| crystal | symmetry | case | functional | result |
|---|---|---|---|---|
| orthorhombic AuLa | Pnma | (001) facet, 8.9 Å thick | DFT-PBEsol | electronic DOS in a window of about ±0.2 eV centered on the Fermi energy 1.038 states/eV per atom |
| hexagonal Ga₃Rh₂La₃ | P6̄2m | - | SevenNet-0 (machine-learned potential) | cell volume per atom 23.9 Å3/atom |